Simulation summary

amorphous InGaZnO4 (cooled at 3 K/ps), O atom (bonded to 3 In and 1 Zn; 3.32 Å from the defect) at an O vacancy holding one H (charge +1; as H on metal; the missing O was bonded to 2 In and 1 Zn; nearest metals Zn at 2.1 Å, In at 2.1 Å, In at 2.1 Å, Ga at 3.0 Å and Zn at 3.5 Å) by r2SCAN meta-GGA (remark: not checked against measurements; a learned potential made the glass; without the cell's charged background, about 0.2 eV higher per unit of positive charge; with the core hole its sign may differ) => O 1s XPS binding energy shift (initial-state approximation) referenced to the mean of all O sites in the defect-free film -0.24 eV, O 1s binding energy shift without final-state effects, relative to the same atom in the absence of the defect 0.09 eV